{"formula": "gaseous AlCl2(dmp)", "case": "name: dichloro(3-dimethylaminopropyl)aluminium", "xc": "G0W0@ωB97X-D3(BJ)//ωB97X-D3(BJ)", "remark": "not checked against measurements", "binding energy of occupied level 14 counted down from the HOMO, degenerate levels counted once [eV]": 15.8, "binding energy of occupied level 15 counted down from the HOMO, degenerate levels counted once [eV]": 16.6, "binding energy of occupied level 16 counted down from the HOMO, degenerate levels counted once [eV]": 17.4, "binding energy of occupied level 17 counted down from the HOMO, degenerate levels counted once [eV]": 17.8, "binding energy of occupied level 18 counted down from the HOMO, degenerate levels counted once [eV]": 19.4, "binding energy of occupied level 19 counted down from the HOMO, degenerate levels counted once [eV]": 21.2}
{"formula": "gaseous InMe2(hfac)", "case": "name: (hexafluoroacetylacetonato)dimethylindium", "xc": "G0W0@ωB97X-D3(BJ)//ωB97X-D3(BJ)", "remark": "not checked against measurements", "binding energy of occupied level 14 counted down from the HOMO, degenerate levels counted once [eV]": 17.0, "binding energy of occupied level 15 counted down from the HOMO, degenerate levels counted once [eV]": 17.0, "binding energy of occupied level 16 counted down from the HOMO, degenerate levels counted once [eV]": 17.1, "binding energy of occupied level 17 counted down from the HOMO, degenerate levels counted once [eV]": 18.4, "binding energy of occupied level 18 counted down from the HOMO, degenerate levels counted once [eV]": 18.6, "binding energy of occupied level 19 counted down from the HOMO, degenerate levels counted once [eV]": 20.5}
{"formula": "gaseous AlMe3(py)", "case": "name: trimethyl(pyridine)aluminium", "xc": "G0W0@ωB97X-D3(BJ)//ωB97X-D3(BJ)", "remark": "not checked against measurements", "binding energy of occupied level 14 counted down from the HOMO, degenerate levels counted once [eV]": 20.7, "binding energy of occupied level 15 counted down from the HOMO, degenerate levels counted once [eV]": 21.1, "binding energy of occupied level 16 counted down from the HOMO, degenerate levels counted once [eV]": 21.6, "binding energy of occupied level 17 counted down from the HOMO, degenerate levels counted once [eV]": 25.2, "binding energy of occupied level 18 counted down from the HOMO, degenerate levels counted once [eV]": 26.2, "binding energy of occupied level 19 counted down from the HOMO, degenerate levels counted once [eV]": 30.3}
{"formula": "gaseous Ga(NEtMe)3", "case": "name: tris(ethylmethylamido)gallium", "xc": "G0W0@ωB97X-D3(BJ)//ωB97X-D3(BJ)", "remark": "not checked against measurements", "binding energy of occupied level 14 counted down from the HOMO, degenerate levels counted once [eV]": 15.4, "binding energy of occupied level 15 counted down from the HOMO, degenerate levels counted once [eV]": 15.9, "binding energy of occupied level 16 counted down from the HOMO, degenerate levels counted once [eV]": 16.7, "binding energy of occupied level 17 counted down from the HOMO, degenerate levels counted once [eV]": 19.0, "binding energy of occupied level 18 counted down from the HOMO, degenerate levels counted once [eV]": 19.5, "binding energy of occupied level 19 counted down from the HOMO, degenerate levels counted once [eV]": 21.4}
{"formula": "gaseous InCl2(NEt2)", "case": "name: dichloro(diethylamido)indium", "xc": "G0W0@ωB97X-D3(BJ)//ωB97X-D3(BJ)", "remark": "not checked against measurements", "binding energy of occupied level 14 counted down from the HOMO, degenerate levels counted once [eV]": 20.9, "binding energy of occupied level 15 counted down from the HOMO, degenerate levels counted once [eV]": 23.1, "binding energy of occupied level 16 counted down from the HOMO, degenerate levels counted once [eV]": 23.7, "binding energy of occupied level 17 counted down from the HOMO, degenerate levels counted once [eV]": 24.3, "binding energy of occupied level 18 counted down from the HOMO, degenerate levels counted once [eV]": 24.8, "binding energy of occupied level 19 counted down from the HOMO, degenerate levels counted once [eV]": 25.4}
{"formula": "gaseous Al(allyl)3", "case": "name: tris(allyl)aluminium", "xc": "G0W0@ωB97X-D3(BJ)//ωB97X-D3(BJ)", "remark": "not checked against measurements", "binding energy of occupied level 14 counted down from the HOMO, degenerate levels counted once [eV]": 18.7, "binding energy of occupied level 15 counted down from the HOMO, degenerate levels counted once [eV]": 21.6, "binding energy of occupied level 16 counted down from the HOMO, degenerate levels counted once [eV]": 24.5, "binding energy of occupied level 17 counted down from the HOMO, degenerate levels counted once [eV]": 25.6}
{"formula": "gaseous SbMe2(NCO)", "case": "name: (isocyanato)dimethylantimony", "xc": "G0W0@ωB97X-D3(BJ)//ωB97X-D3(BJ)", "remark": "not checked against measurements", "binding energy of occupied level 14 counted down from the HOMO, degenerate levels counted once [eV]": 28.2, "binding energy of occupied level 15 counted down from the HOMO, degenerate levels counted once [eV]": 33.3}
{"formula": "gaseous BH2(NEt2)", "case": "name: (diethylamino)borane", "xc": "G0W0@ωB97X-D3(BJ)//ωB97X-D3(BJ)", "remark": "not checked against measurements", "binding energy of occupied level 14 counted down from the HOMO, degenerate levels counted once [eV]": 21.1, "binding energy of occupied level 15 counted down from the HOMO, degenerate levels counted once [eV]": 23.4, "binding energy of occupied level 16 counted down from the HOMO, degenerate levels counted once [eV]": 24.6, "binding energy of occupied level 17 counted down from the HOMO, degenerate levels counted once [eV]": 28.3}